Calculated properties

Compound; Symmetry; Method; Result
Li3Pt4Sc5Si4; P-43m, No. 215; r²SCAN; formation energy -0.9 eV per atom
F8HgPb; P-1, No. 2; HSE; calculated band gap 1.2 eV
Al3O6V; C2, No. 5; r2SCAN+U; "shear modulus 144 GPa; Young's modulus 362 GPa"
BrCl5Pd3; P1, No. 1; r2SCAN+rVV10; formation energy -0.6 eV per atom
Au2MnPt; I4/mmm, No. 139; GGA-PBE; volume 16 Å³ per atom
Br3Mn; P-31m, No. 162; r2SCAN+rVV10; formation energy -0.9 eV per atom
AlRe2Ti; Fm-3m, No. 225; r²SCAN; bulk modulus 237 GPa
Al4As3NaTe2; I-4m2, No. 119; HSEsol; calculated band gap 1.6 eV